First-principles data

Q: What does DFT (r2SCAN) give for the recoil ejection of Br from the surface of Br/Si(100) at a coverage of 6.8 nm⁻² (substrate initially bare with p(2×2) buckled dimers) (PKA: outermost Br with 1 Br–Si bond to the surface, direction: outward normal, cell: 1.18 nm², temperature: 0 K)?
A: The Br–Si internuclear separation for the bond holding it to the surface before the recoil is applied is 2.22 angstrom and the QTAIM charge of the kicked Br atom prior to the kick is -0.65 e.